Computed values

Formula; Symmetry; System; lab value; Functional; Remark; E_f [eV per atom]
orthorhombic Ta3Rh; Cmcm, No. 63; -; -; r2SCAN+SOC; -; -0.2
tetragonal Au2Bi2O2SSe; P4mm, No. 99; -; -; rev-vdW-DF2; -; -0.6
tetragonal Ti2NiSi2; P4/mbm, No. 127; -; -; DFT (LDA); -; -0.8
InAl5NSb5; P3m1; -; -; DFT-r2SCAN; -; -0.1
orthorhombic Hf2Nb3RuN6; Amm2, No. 38; -; -; SevenNet-0 (machine-learned potential); -; -1.0
cubic HfZr3Co4Ni4In4; P-43m, No. 215; -; -; DFT-PBEsol; -; -0.4
tetragonal Pb2Sn2SSe3; P4mm, No. 99; -; -; DFT-r2SCAN; -; -0.5
NbB4; Immm; -; -; DFT-r2SCAN; -; -0.1
orthorhombic Ca2BiPO6; Cmc21, No. 36; -; -; DFT-PBEsol; -; -2.6
Sr2Zn3Ga4Pb; P-4m2; -; -; DFT-r2SCAN; -; -0.4
rhombohedral In7PAs2Sb4; R3m, No. 160; -; -; DFT-PBEsol; -; -0.1
trigonal Hf3TiS4Se4; P-3m1, No. 164; -; -; rev-vdW-DF2; -; -1.5
tetragonal Sr3In2O5Te; P4/mmm, No. 123; -; -; DFT-r2SCAN; -; -2.3
rhombohedral Mn2Cr3AlS8; R-3m, No. 166; -; -; DFT-HSE06; -; -1.2
cubic NaBaSrO6At; F-43m, No. 216; -; -; DFT-r2SCAN; -; -1.9
hexagonal Hf2Rh2GaAl; P-6m2, No. 187; -; -; LAK; doubtful: it includes the strain energy of another functional's geometry; -0.8
Ta4Sb2AsP; P-3m1; -; -; DFT-HSE06; -; -0.2
hexagonal ZrIrSi; P-62m, No. 189; -; -; PET-MAD-S 1.6 (machine-learned potential); -; -1.1
monoclinic Cu2Ni2TeO6; C2/m, No. 12; -; -; DFT-r2SCAN; -; -0.9
PbGe3; P3m1; -; -; DFT-r2SCAN; -; 0.1
orthorhombic TaNb2SiGe; Pmc21, No. 26; -; -; BEEF-vdW; doubtful: it includes the strain energy of another functional's geometry; -0.5
monoclinic Y5S7; C2/m, No. 12; -; -; DFT-r2SCAN; -; -2.4
orthorhombic FeCo4Pt6Zn; Pmm2, No. 25; -; -; SevenNet-l3i5 (machine-learned potential); -; -0.2
VCuAl; P4/nmm; -; -; BEEF-vdW; -; -0.2
monoclinic YAuGa; C2/m, No. 12; -; -; DFT-PBEsol; -; -0.9
orthorhombic Sc2SiO5; Pnma, No. 62; -; -; DFT-r2SCAN; -; -3.6
tetragonal BaIrSn; P4/nmm, No. 129; -; -; AM05; doubtful: it includes the strain energy of another functional's geometry; -0.4
hexagonal Fe4C2AsSe; P-6m2, No. 187; -; -; DFT-HSE06; doubtful: it relaxed to a cell whose proportions differ from the given one's by over 8%; 0.5
monoclinic GdC2; C2/m, No. 12; -; GdC2 (I4/mmm): formation enthalpy = -25 kcal/mol (298 K); DFT-PBEsol; -; -0.3
rhombohedral TaSeS; R3m, No. 160; R3m configuration, 25% heteroatomic pairs; -; MACE-MPA-0 (machine-learned potential); doubtful: it includes the strain energy of another functional's geometry; -0.9
rhombohedral Al5N2PAs2; R3m, No. 160; -; -; OFR2; doubtful: it includes the strain energy of another functional's geometry; -0.6
monoclinic CoPt3Ni4; C2/m, No. 12; -; -; DFT-HSE06; doubtful: it includes the strain energy of another functional's geometry; -0.3